Simulation summary

| compound | system | method | remark | result |
|---|---|---|---|---|
| reaction Cu(acac)2* + H* → Cu(acac)* + Hacac* on Al-terminated θ-CuAl2(001) | Hacac: acetylacetone (enol), acac: acetylacetonate | rev-vdW-DF2 | the barrier may be far too high, as the path may not begin at the reactant's lowest pose | length of the breaking Cu-O bond in the transition state 2.54 angstrom; TS O···H distance (bond formation) 1.21 angstrom; magnitude of the imaginary frequency at the transition state in the rigid-slab approximation 1325 cm^-1; total net Bader charge of the adsorbed species in the TS geometry -3.01 e; ZPE(TS) − ZPE(reactant state) -0.07 eV |
| the reaction CuO(hfac)* → CuO* + hfac* on Cu(111) | hfac: hexafluoroacetylacetonate | rev-vdW-DF2 | - | length of the breaking Cu-O bond in the transition state 2.64 angstrom; magnitude of the imaginary frequency at the transition state in the rigid-slab approximation 35 cm^-1; total net Bader charge of the adsorbed species in the TS geometry -1.41 e; ZPE(TS) − ZPE(reactant state) -0.04 eV |